First-principles data

LC-ωPBE-D3(BJ)/SMD//B3LYP-D4 run on aqueous oxidation of the Si-Ge bond of Si(OH)-Ge at a corner of a ten-atom cage cut from silicon and capped with H, as on a (111) face, with Si elsewhere (a cluster model of SiGe) by peracetic acid, 3 further explicit waters, etchant at 1 mol/L, multistep oxidation (remark: this method missed its lab check; ωB97M-V's barriers for Ge and SiGe are far above those from measured etch rates) finished: Gibbs energy of activation at 25 °C taken as the largest increase from the reactants or any preceding minimum = 108.6 kJ mol⁻¹, lg(k/s⁻¹) per bond from Eyring theory at 25 °C and c(etchant) = 1 mol/L = -6.2
ωB97M-V/SMD//B3LYP-D4 run on the aqueous cleavage of the W-N bond of WO2(OH)-NHWO2OH (a cluster model of the oxidised surface of a nitride of W) by HF with H3O⁺, 3 further explicit waters, etchant at 1 mol/L, its parts already together, a path on which the metal first binds the new group (remark: this method missed its lab check; the metal has fewer neighbors than in many solids, so may react far more easily than its film; the metal may hold too few waters; ωB97M-V's barriers on metals are below measured ones; forms with a further bridge, which can be much lower, were left out) finished: Gibbs energy of activation at 25 °C taken as the largest increase from the reactants or any preceding minimum = 30.9 kJ mol⁻¹, log₁₀(k_TST/s⁻¹) per bond (25 °C, [preassociated etchant] = 1 M) = 7.4
DLPNO-CCSD(T)/CBS//B3LYP-D4 plus ωB97M-V/SMD solvation run on the aqueous cleavage of the Si-O bond of Si(OH)F2-OSiH3 (a cluster model of SiO2) by acid hydrolysis with H3O⁺, 2 further explicit waters, etchant at 1 mol/L, associative path (remark: this method missed its lab check; probably too high, as the hydronium must stay beside the bond) finished: Gibbs energy of activation at 25 °C taken as the largest increase from the reactants or any preceding minimum = 84.0 kJ mol⁻¹, lg(k/s⁻¹) per bond from Eyring theory at 25 °C and c(etchant) = 1 mol/L = -1.9
r2SCAN-D4/SMD//B3LYP-D4 run on the aqueous cleavage of the Si-N bond of Si(NHSiH3)2F-NHSiH3 (a cluster model of silicon nitride) by two HF, 3 further explicit waters, etchant at 1 mol/L, its parts already together, an alternative to the lowest path found, associative path (remark: this method missed its lab check; ωB97M-V's Si-N barriers are far below those from measured etch rates) finished: Gibbs energy of activation at 25 °C taken as the largest increase from the reactants or any preceding minimum = 67.4 kJ mol⁻¹
ωB97M-V/C-PCM//B3LYP-D4 run on the aqueous cleavage of the B-O bond of B(OH)2-OSi(OH)3 (a cluster model of borosilicate glass) by water, 4 further explicit waters, in pure water, an alternative to the lowest path found, associative path (remark: this method missed its lab check) finished: Gibbs energy of activation at 25 °C taken as the largest increase from the reactants or any preceding minimum = 62.1 kJ mol⁻¹
LC-ωPBE-D3(BJ)/SMD//B3LYP-D4 run on Mo-O bond breaking by HF₂⁻(aq) in MoO₃ modeled as a MoO₂(OH)-OMoO₂OH cluster, 3 further explicit waters, etchant at 1 mol/L, a path on which the metal first binds the new group (remark: this method missed its lab check; a lower path may exist; the metal has fewer neighbors than in many solids, so may react far more easily than its film; the metal may hold too few waters; ωB97M-V's barriers on metals are below measured ones; forms with a further bridge, which can be much lower, were left out) finished: Gibbs energy of activation at 25 °C taken as the largest increase from the reactants or any preceding minimum = 25.4 kJ mol⁻¹, lg(k/s⁻¹) per bond from Eyring theory at 25 °C and c(etchant) = 1 mol/L = 8.3
ωB97M-V/SMD//B3LYP-D4 run on the aqueous cleavage of the Ta-O bond of TaO(OH)2-OTaO(OH)2 (a cluster model of Ta2O5) by water, 2 further explicit waters, in pure water, hydrolysis (remark: this method missed its lab check; rough, as its top isn't a saddle; the metal has fewer neighbors than in many solids, so may react far more easily than its film; the metal may hold too few waters; ωB97M-V's barriers on metals are below measured ones; forms with a further bridge, which can be much lower, were left out) finished: Gibbs energy of activation at 25 °C taken as the largest increase from the reactants or any preceding minimum = 53.8 kJ mol⁻¹, base-10 logarithm of the per-bond Eyring rate (s⁻¹) in neat water at 25 °C = 3.4
PBE0-D3(BJ)/SMD//B3LYP-D4 run on Ge-Ge bond oxidation by aqueous H₂O₂ in wet etching of germanium (modeled as a GeH₂(GeH₃)-GeH₃ cluster), 4 further explicit waters, etchant at 1 mol/L, one-step oxidation (remark: this method missed its lab check; another saddle is lower in this method; ωB97M-V's barriers for Ge and SiGe are far above those from measured etch rates) finished: Gibbs energy of activation at 25 °C taken as the largest increase from the reactants or any preceding minimum = 155.7 kJ mol⁻¹, lg(k/s⁻¹) per bond from Eyring theory at 25 °C and c(etchant) = 1 mol/L = -14.5
DLPNO-CCSD(T)/CBS//B3LYP-D4 plus ωB97M-V/SMD solvation run on NH₃-mediated hydrolytic cleavage of the Si–Si bond of the silicon model cluster SiH(SiH₃)F-SiH₃ in water, 3 further explicit waters, etchant at 1 mol/L, associative path (remark: this method missed its lab check) finished: Gibbs energy of activation at 25 °C taken as the largest increase from the reactants or any preceding minimum = 59.6 kJ mol⁻¹, lg(k/s⁻¹) per bond from Eyring theory at 25 °C and c(etchant) = 1 mol/L = 2.3
ωB97M-V/C-PCM//B3LYP-D4 run on aqueous reaction Si(NH₂)₂(OH)-N(SiH₃)₂ + H₂F₃⁻ (Si–N scission, SiN_x cluster model), 3 further explicit waters, etchant at 1 mol/L, associative path (remark: this method missed its lab check; probably overstates the barrier, as another protonated group would leave first; ωB97M-V's Si-N barriers are far below those from measured etch rates) finished: Gibbs energy of activation at 25 °C taken as the largest increase from the reactants or any preceding minimum = 86.2 kJ mol⁻¹, lg(k/s⁻¹) per bond from Eyring theory at 25 °C and c(etchant) = 1 mol/L = -2.3
ωB97M-V/SMD//B3LYP-D4 run on Si–Si bond cleavage in the silicon cluster model SiH₃-SiH₃ by HF in water, 1 further explicit water, etchant at 1 mol/L, direct path with no adduct (remark: this method missed its lab check; a structure keeps a stray imaginary mode) finished: Gibbs energy of activation at 25 °C taken as the largest increase from the reactants or any preceding minimum = 146.4 kJ mol⁻¹, lg(k/s⁻¹) per bond from Eyring theory at 25 °C and c(etchant) = 1 mol/L = -12.8, dilute-limit log k at 25 °C (k = second-order Eyring rate constant per bond in M⁻¹ s⁻¹) = -12.8
r2SCAN-D4/SMD//B3LYP-D4 run on the aqueous cleavage of the Si-O bond of Si(OH)3-OC(O)CH3 (a cluster model of deposited SiO2) by F⁻, 3 further explicit waters, etchant at 1 mol/L, associative path (remark: this method missed its lab check) finished: Gibbs energy of activation at 25 °C taken as the largest increase from the reactants or any preceding minimum = 25.7 kJ mol⁻¹, lg(k/s⁻¹) per bond from Eyring theory at 25 °C and c(etchant) = 1 mol/L = 8.3
PBE0-D3(BJ)/SMD//B3LYP-D4 run on aqueous oxidation of the Si-Sb bond of Si(OH)3-SbH2 (a cluster model of antimony-doped silicon) by peracetic acid, 3 further explicit waters, etchant at 1 mol/L, one-step oxidation (remark: this method missed its lab check) finished: Gibbs energy of activation at 25 °C taken as the largest increase from the reactants or any preceding minimum = 71.1 kJ mol⁻¹, lg(k/s⁻¹) per bond from Eyring theory at 25 °C and c(etchant) = 1 mol/L = 0.3
LC-ωPBE-D3(BJ)/SMD//B3LYP-D4 run on Si–Si backbond rupture by NH₂O⁻ in an aqueous medium at a Si(100) site modeled as SiF₂-Si on an edge of a Si10 cage with H termination, 3 further explicit waters, etchant at 1 mol/L, associative path (remark: this method missed its lab check) finished: Gibbs energy of activation at 25 °C taken as the largest increase from the reactants or any preceding minimum = 35.8 kJ mol⁻¹, lg(k/s⁻¹) per bond from Eyring theory at 25 °C and c(etchant) = 1 mol/L = 6.5
PBE0-D3(BJ)/SMD//B3LYP-D4 run on Si–H bond of the SiGe model cluster Si(GeH₃)₃–H oxidized by aqueous H₂O₂ in the presence of HCl, 3 further explicit waters, etchant at 1 mol/L, its parts already together, one-step oxidation (remark: this method missed its lab check) finished: Gibbs energy of activation at 25 °C taken as the largest increase from the reactants or any preceding minimum = 115.4 kJ mol⁻¹, log₁₀(k_TST/s⁻¹) per bond (25 °C, [preassociated etchant] = 1 M) = -7.4
LC-ωPBE-D3(BJ)/SMD//B3LYP-D4 run on the aqueous cleavage of the Si-N bond of Si(NH2)2(OH)-NHSiH3 (a cluster model of silicon nitride) by F⁻, 2 further explicit waters, etchant at 1 mol/L, associative path (remark: this method missed its lab check; ωB97M-V's Si-N barriers are far below those from measured etch rates) finished: Gibbs energy of activation at 25 °C taken as the largest increase from the reactants or any preceding minimum = 68.1 kJ mol⁻¹, lg(k/s⁻¹) per bond from Eyring theory at 25 °C and c(etchant) = 1 mol/L = 0.9
PBE0-D3(BJ)/SMD//B3LYP-D4 run on the aqueous cleavage of the Ge-Ge bond of GeH2(GeH3)-GeH3 (a cluster model of germanium) by HF, 4 further explicit waters, etchant at 1 mol/L, direct path with no adduct (remark: this method missed its lab check; a structure keeps a stray imaginary mode; ωB97M-V's barriers for Ge and SiGe are far above those from measured etch rates) finished: Gibbs energy of activation at 25 °C taken as the largest increase from the reactants or any preceding minimum = 158.8 kJ mol⁻¹, lg(k/s⁻¹) per bond from Eyring theory at 25 °C and c(etchant) = 1 mol/L = -15.0
PBE0-D3(BJ)/SMD//B3LYP-D4 run on Ge-H bond oxidation by aqueous HO₂⁻ (SiGe cluster model Ge(SiH₃)₂(OH)-H), 3 further explicit waters, etchant at 1 mol/L, one-step oxidation (remark: this method missed its lab check; ωB97M-V's barriers for Ge and SiGe are far above those from measured etch rates) finished: Gibbs energy of activation at 25 °C taken as the largest increase from the reactants or any preceding minimum = 96.8 kJ mol⁻¹, lg(k/s⁻¹) per bond from Eyring theory at 25 °C and c(etchant) = 1 mol/L = -4.2
DLPNO-CCSD(T)/CBS//B3LYP-D4 plus ωB97M-V/SMD solvation run on Si–O bond cleavage in Si(OH)F₂-OH by H2O in the aqueous phase, 3 further explicit waters, in pure water, associative path (remark: this method missed its lab check) finished: Gibbs energy of activation at 25 °C taken as the largest increase from the reactants or any preceding minimum = 38.0 kJ mol⁻¹, base-10 logarithm of the per-bond Eyring rate (s⁻¹) in neat water at 25 °C = 6.1
ωB97M-V/SMD//B3LYP-D4 run on Ti-O bond breaking by HF₂⁻(aq) in TiO₂ modeled as a Ti(OH)₃-OTi(OH)₃ cluster, 6 further explicit waters, etchant at 1 mol/L, a path on which the metal first binds the new group (remark: this method missed its lab check; a lower path may exist; the metal has fewer neighbors than in many solids, so may react far more easily than its film; the metal may hold too few waters; ωB97M-V's barriers on metals are below measured ones; forms with a further bridge, which can be much lower, were left out) finished: Gibbs energy of activation at 25 °C taken as the largest increase from the reactants or any preceding minimum = 33.1 kJ mol⁻¹, lg(k/s⁻¹) per bond from Eyring theory at 25 °C and c(etchant) = 1 mol/L = 7.0
PBE0-D3(BJ)/SMD//B3LYP-D4 run on Si–Si bond cleavage in SiF₃-Si(GeH₃)₃ (SiGe cluster model) by H2O in aqueous solution, 3 further explicit waters, in pure water, associative path (remark: this method missed its lab check) finished: Gibbs energy of activation at 25 °C taken as the largest increase from the reactants or any preceding minimum = 77.9 kJ mol⁻¹, base-10 logarithm of the per-bond Eyring rate (s⁻¹) in neat water at 25 °C = -0.9
PBE0-D3(BJ)/SMD//B3LYP-D4 run on aqueous-phase oxidation by the ClO⁻ anion of the Si-Si bond in SiH₂-Si on a silicon (100) surface modeled by an edge of a ten-atom silicon cage with H termination, 3 further explicit waters, etchant at 1 mol/L, multistep oxidation (remark: this method missed its lab check; only the oxidant's O transfer was searched, and its Cl transfer may be much faster) finished: Gibbs energy of activation at 25 °C taken as the largest increase from the reactants or any preceding minimum = 52.8 kJ mol⁻¹, lg(k/s⁻¹) per bond from Eyring theory at 25 °C and c(etchant) = 1 mol/L = 3.6
ωB97M-V/SMD//B3LYP-D4 run on HOAc-aided hydrolytic cleavage of Si-O in SiF₃-OSiH₃ in water, SiF₃-OSiH₃ being a cluster model of SiO₂, 3 further explicit waters, etchant at 1 mol/L, associative path (remark: this method missed its lab check) finished: Gibbs energy of activation at 25 °C taken as the largest increase from the reactants or any preceding minimum = 28.2 kJ mol⁻¹, lg(k/s⁻¹) per bond from Eyring theory at 25 °C and c(etchant) = 1 mol/L = 7.9, dilute-limit log k at 25 °C (k = second-order Eyring rate constant per bond in M⁻¹ s⁻¹) = 7.9
LC-ωPBE-D3(BJ)/SMD//B3LYP-D4 run on aqueous cleavage of the Si-N bond of SiCl(OH)2-NHSiH3 (a cluster model of nitride with leftover Cl) by F⁻ with NH4⁺, 3 further explicit waters, etchant at 1 mol/L, its parts already together, associative path (remark: this method missed its lab check; ωB97M-V's Si-N barriers are far below those from measured etch rates) finished: Gibbs energy of activation at 25 °C taken as the largest increase from the reactants or any preceding minimum = 58.5 kJ mol⁻¹, log₁₀(k_TST/s⁻¹) per bond (25 °C, [preassociated etchant] = 1 M) = 2.5
r2SCAN-D4/SMD//B3LYP-D4 run on Mo-O bond breaking by OH⁻(aq) in MoO₃ modeled as a MoO₂(OH)-OMoO₂OH cluster, 1 further explicit water, etchant at 1 mol/L, hydrolysis (remark: this method missed its lab check; the metal has fewer neighbors than in many solids, so may react far more easily than its film; the metal may hold too few waters; with so few waters the barrier may be far off; ωB97M-V's barriers on metals are below measured ones; forms with a further bridge, which can be much lower, were left out) finished: Gibbs energy of activation at 25 °C taken as the largest increase from the reactants or any preceding minimum = 19.4 kJ mol⁻¹, lg(k/s⁻¹) per bond from Eyring theory at 25 °C and c(etchant) = 1 mol/L = 9.4
ωB97M-V/C-PCM//B3LYP-D4 run on Si-H bond scission in Si(SiH₃)(OH)₂-H by HF plus H₃O⁺ in aqueous solution (model of silicon), 3 further explicit waters, etchant at 1 mol/L, its parts already together, an alternative to the lowest path found, associative path (remark: this method missed its lab check) finished: Gibbs energy of activation at 25 °C taken as the largest increase from the reactants or any preceding minimum = 78.3 kJ mol⁻¹
PBE0-D3(BJ)/SMD//B3LYP-D4 run on peroxyacetic acid/HF oxidation of the Ge-Ge bond in Ge(GeH₃)₃-GeH₃, a cluster model of germanium, in water, 3 further explicit waters, etchant at 1 mol/L, its parts already together, one-step oxidation (remark: this method missed its lab check; B3LYP-D4 and ωB97M-V disagree, so the saddle may be misplaced; ωB97M-V's barriers for Ge and SiGe are far above those from measured etch rates) finished: Gibbs energy of activation at 25 °C taken as the largest increase from the reactants or any preceding minimum = 130.7 kJ mol⁻¹, log₁₀(k_TST/s⁻¹) per bond (25 °C, [preassociated etchant] = 1 M) = -10.1
PBE0-D3(BJ)/SMD//B3LYP-D4 run on aqueous reaction of H₃PO₄ with MoO₂(OH)-NHMoO₂OH (a model cluster for the oxidised surface of molybdenum nitride) that breaks the Mo–N bond, 3 further explicit waters, etchant at 1 mol/L, a path on which the metal first binds the new group (remark: this method missed its lab check; rough, as its top isn't a saddle; the metal has fewer neighbors than in many solids, so may react far more easily than its film; the metal may hold too few waters; ωB97M-V's barriers on metals are below measured ones; forms with a further bridge, which can be much lower, were left out) finished: Gibbs energy of activation at 25 °C taken as the largest increase from the reactants or any preceding minimum = 15.6 kJ mol⁻¹, lg(k/s⁻¹) per bond from Eyring theory at 25 °C and c(etchant) = 1 mol/L = 10.1
ωB97M-V/C-PCM//B3LYP-D4 run on rupture of the Hf-O bond in Hf(OH)₃-OTi(OH)₃, a doped or mixed HfO₂ cluster model, by H₃PO₄ (aq), 3 further explicit waters, etchant at 1 mol/L, a path on which the metal first binds the new group (remark: this method missed its lab check; the metal has fewer neighbors than in many solids, so may react far more easily than its film; the metal may hold too few waters; ωB97M-V's barriers on metals are below measured ones; forms with a further bridge, which can be much lower, were left out) finished: Gibbs energy of activation at 25 °C taken as the largest increase from the reactants or any preceding minimum = 92.2 kJ mol⁻¹, lg(k/s⁻¹) per bond from Eyring theory at 25 °C and c(etchant) = 1 mol/L = -3.4
ωB97M-V/C-PCM//B3LYP-D4 run on Ge–Si bond oxidation in GeH(OH)₂-SiH₃ (SiGe cluster model) by aqueous H₂O₂, 3 further explicit waters, etchant at 1 mol/L, multistep oxidation (remark: this method missed its lab check; ωB97M-V's barriers for Ge and SiGe are far above those from measured etch rates) finished: Gibbs energy of activation at 25 °C taken as the largest increase from the reactants or any preceding minimum = 76.5 kJ mol⁻¹, lg(k/s⁻¹) per bond from Eyring theory at 25 °C and c(etchant) = 1 mol/L = -0.6
ωB97M-V/C-PCM//B3LYP-D4 run on Ge-Ge bond oxidation by aqueous H₂SO₅ in wet etching of germanium (modeled as a Ge(GeH₃)₃-GeH₃ cluster), 3 further explicit waters, etchant at 1 mol/L, its parts already together, one-step oxidation (remark: this method missed its lab check; probably too high, as this functional overestimates saddles with a long O-O bond; ωB97M-V's barriers for Ge and SiGe are far above those from measured etch rates) finished: Gibbs energy of activation at 25 °C taken as the largest increase from the reactants or any preceding minimum = 157.8 kJ mol⁻¹, log₁₀(k_TST/s⁻¹) per bond (25 °C, [preassociated etchant] = 1 M) = -14.9
ωB97M-V/SMD//B3LYP-D4 run on aqueous cleavage of the Si-O bond of Si(OSiH3)2(O⁻)-OSiH3 (a cluster model of SiO2 in an alkali) by acid hydrolysis with H3O⁺, 3 further explicit waters, etchant at 1 mol/L, associative path (remark: this method missed its lab check) finished: Gibbs energy of activation at 25 °C taken as the largest increase from the reactants or any preceding minimum = 66.1 kJ mol⁻¹, lg(k/s⁻¹) per bond from Eyring theory at 25 °C and c(etchant) = 1 mol/L = 1.2